First-principles data

According to HSE06 on r2SCAN geometries, a Ga atom (bonded to 4 O at 1.85 to 1.89 Å) (the higher in coupling of 2 such) in amorphous InGaZnO4 cooled from the melt at 3 K/ps (quenched, defect-free, sample ID 5) (remark: such values missed their lab check; a learned potential made the glass) has a nuclear quadrupole coupling constant C_Q of ⁷¹Ga of 22.4 MHz. According to HSE06 on r2SCAN geometries, a Ga atom (bonded to 4 O; 3.55 Å from the defect) at an O vacancy holding one H (charge +1; as H on metal; the missing O was bonded to 3 Ga; nearest metals Ga at 2.0 Å, Ga at 2.4 Å, Ga at 2.5 Å, Ga at 3.1 Å and Zn at 3.5 Å) in a-GaZnO (Ga:Zn = 5:1) (remark: such values missed their lab check; a learned potential made the glass) has a nuclear quadrupole coupling constant C_Q of ⁷¹Ga of 6.6 MHz. According to r²SCAN, a Ga atom (bonded to 4 O; 3.69 Å from the defect) at interstitial H (charge -1; as a hydroxyl; nearest metals Ga at 2.4 Å, Ga at 2.5 Å, In at 2.7 Å, Ga at 2.8 Å and In at 3.0 Å) in a-InGaO (In:Ga = 3:1) (remark: such values missed their lab check; a learned potential made the glass; it may ionize in a larger cell; metals trap two of the electrons, and in HSE06 such forms are almost never as stable as charge +1; includes a lasting rearrangement of the glass; the sign means little, as η is near 1) has a nuclear quadrupole coupling constant C_Q of ⁷¹Ga of -18.5 MHz and an electric field gradient asymmetry parameter of 0.99. According to HSE06 on r2SCAN geometries, a Ga atom (with a share of the trapped electrons; neighbours O at 1.83, 1.86 and 1.89 Å; nearest metal In at 2.70 Å; 4.4 Å from the defect) at interstitial H (charge -1; as a hydroxyl; nearest metals In at 2.6 Å, Ga at 2.6 Å, In at 2.6 Å, Ga at 2.9 Å and Ga at 3.3 Å) in amorphous In-Ga-Zn-O (In:Ga:Zn = 1:2:1) (remark: such values missed their lab check; a learned potential made the glass; metals trap two of the electrons, and in HSE06 such forms are almost never as stable as charge +1; includes a lasting rearrangement of the glass) has a nuclear quadrupole coupling constant C_Q of ⁷¹Ga of -9.5 MHz and an electric field gradient asymmetry parameter of 0.48. According to r²SCAN, a Ga atom (bonded to 4 O; 3.03 Å from the defect) at interstitial H (charge -1; as H on metal; nearest metals Ga at 1.5 Å, Ga at 2.5 Å, In at 2.5 Å, Ga at 3.0 Å and Ga at 3.2 Å) in a-InGaO (In:Ga = 1:5) (remark: such values missed their lab check; a learned potential made the glass; usually not the lowest form at this charge; includes a lasting rearrangement of the glass) has a nuclear quadrupole coupling constant C_Q of ⁷¹Ga of 17.4 MHz and an electric field gradient asymmetry parameter of 0.73. According to LAK on r2SCAN geometries, a Ga atom (bonded to 4 O; 3.46 Å from the defect) at interstitial H (charge +1; as a hydroxyl; nearest metals Ga at 2.4 Å, Ga at 2.5 Å, Ga at 2.5 Å, Ga at 2.7 Å and In at 3.2 Å) in amorphous In-Ga-Zn-O (In:Ga:Zn = 1:3:2) (remark: such values missed their lab check; a learned potential made the glass) has a nuclear quadrupole coupling constant C_Q of ⁷¹Ga of 15.0 MHz. At the r²SCAN level, a Ga atom (bonded to 4 O at 1.83 to 1.90 Å) (the higher in coupling of 2 such) in amorphous In-Ga oxide (In:Ga = 1:1) (defect-free, quenched sample 3) (remark: such values missed their lab check; a learned potential made the glass) shows a nuclear quadrupole coupling constant C_Q of ⁷¹Ga of 17.3 MHz and an electric field gradient asymmetry parameter of 0.60. According to r²SCAN, a Ga atom (bonded to 4 O at 1.84 to 1.90 Å) in amorphous Ga2O3 (defect-free, quenched sample 1) (remark: such values missed their lab check; a learned potential made the glass) has a nuclear quadrupole coupling constant C_Q of ⁷¹Ga of 15.6 MHz and an electric field gradient asymmetry parameter of 0.77.